Calculated properties

According to HSE06 on r²SCAN geometries, an O atom (bonded to 2 In and 2 Zn; 3.34 Å from the defect) at an O vacancy (charge +2; the missing O was bonded to 1 In, 1 Ga and 1 Zn; nearest metals In at 2.2 Å, Ga at 2.3 Å, Zn at 2.4 Å, Zn at 3.2 Å and Zn at 3.3 Å) in amorphous phase of In-Ga-Zn-O with 1:1:2 cation stoichiometry (remark: such values missed their lab check; a learned potential made the glass) has an oxygen-17 quadrupolar coupling C_Q of 2.71 MHz.